Calculated properties

formula	symmetry	method	volume per atom [Å³ per atom]
ordered W0.75Mo0.25S2	Pmm2	GFN1-xTB (tight binding)	17
ZrWN2 (zirconium tungsten nitride)	R-3m	PW91	11